Q: What does r²SCAN give for La3CuAu2 [Cmmm]?
A: The dip position in the reflection spectrum is 740 nm and the R_min at the reflectivity dip is 53 %.

Q: What does r2SCAN+rVV10 give for hexagonal Bi5MnLa3 [P6_3/mcm]?
A: The computed electronic band gap is 0.00 eV.

Q: What does r²SCAN give for YTa2Ru2 [I4/mmm]?
A: The volume is 20.0 A^3/atom.

Task: estimate the r2SCAN+rVV10 result for tetragonal GaCuGeTe4 [I-4].
Answer: n(Cu 3d) per atom summed over filled states 9.8, occupied Cu 3d band centre relative to the VBM -2.33 eV, n(Ga 4s) per atom summed over filled states 1.2, occupied Ga 4s band centre relative to the VBM -7.36 eV, n(Ga 4p) per atom summed over filled states 1.9 and n(Ge 4s) per atom summed over filled states 1.5

Q: What does r²SCAN give for tetragonal CdK2RbH5 [I4/mcm]?
A: The electron effective mass is 0.65 mₑ.

Q: What does r2SCAN+rVV10 give for monoclinic GaTl3Na2I6 [C2/m]?
A: The ΔH_f is -0.88 eV per atom.

Task: estimate the r2SCAN+U result for rhombohedral barium manganese carbonate (BaMn(CO3)2) [R-3].
Answer: B_0 73 GPa

Task: estimate the r²SCAN result for Yb4As2O [I4/mmm].
Answer: Bader volume averaged over Yb sites 17.0 Å³, Bader volume averaged over As sites 36.7 Å³ and Bader volume averaged over O sites 12.2 Å³

Q: What does r²SCAN give for tetragonal Co2GdGe2 [I4/mmm]?
A: The maximum sphere-projected spin moment is 7.13 μ_B.

Task: estimate the r²SCAN result for Sc3TiTa3N8 [R-3m].
Answer: density of states at the Fermi level 0.24 per eV per atom

Task: estimate the r²SCAN result for trigonal Mn2TlRb3Br9 [P-3m1].
Answer: site-averaged Mn spin moment (incl. induced contributions) 4.52 μ_B

Q: What does r²SCAN give for tetragonal Ga6Mg [P4/mmm]?
A: The spectral reflectance R(λ) at 450 nm is 86 %, the spectral reflectance R(λ) at 550 nm is 85 %, the spectral reflectance R(λ) at 633 nm is 84 % and the spectral reflectance R(λ) at 650 nm is 84 %.